With TASK, we obtain for substitutional indium (In_Al) near the interface in an amorphous Al2O3-on-InGa3Zn2O8 stack, both layers amorphous (site in the amorphous Al2O3 film, 5.2 Å off interface 1, CN = 6 (O)) (remark: one site in one model; shallow levels aren't counted; a stable charge may be missing) a most stable charge state over the full EF range of the a-InGa3Zn2O8 bandgap of 0.00 e.

Calculations on an O atom (neighbours Ga at 1.90 Å (which has 4 O), Zn at 2.01 Å (4 O), Zn at 2.07 Å (4 O), Ga at 2.11 Å (5 O)) in amorphous Ga-Zn oxide (Ga:Zn = 1:1) (defect-free, quenched sample 2, 1 eV broadening, energy scale calibrated to ZnO's measured peak) with r2SCAN with a full core hole (remark: such values missed their lab check; a learned potential made the glass) yield a photon energy at which the O K-edge absorption cross section first reaches 0.25 Mb of 532.63 eV, an O K-edge XAS centroid (528–548 eV) of 538.53 eV, an oxygen K-edge absorption peak energy (1st of 2 peaks) of 534.3 eV and an energy of the 2nd of 2 peaks in the O K-edge XANES of 537.3 eV.

With rev-vdW-DF2, we obtain for the reaction Rh(EtCp)(chd)* → Rh(EtCp)* + chd* on Rh(211) precovered with 7.9 O per nm² (1.78 nm² cell, chd: 1,3-cyclohexadiene) (remark: this method missed its lab check on clean surfaces' barriers; the layer rearranges into a higher form than its reference, and a lower one may exist; an adsorbate's ring lies on the surface, and has nearly left its metal) an energy barrier for the surface reaction from the adsorbed initial state of 0.13 eV.

Calculations on Cr impurity in molybdenum mononitride (space group Pnma, No. 62) (chemical potentials bounded by the elemental phases or spontaneous vacancy formation, competing compounds not considered) with PBEsol on r2SCAN geometries (remark: not checked against measurements; the perfect host can distort, which makes this less sure; this route is in doubt) yield an equilibrium activation energy for diffusion by the interstitial mechanism, relative to its most stable site (Mo-rich limit) of 7.98 eV and an equilibrium activation energy for diffusion by the interstitial mechanism, relative to its most stable site (N-rich limit) of 9.05 eV.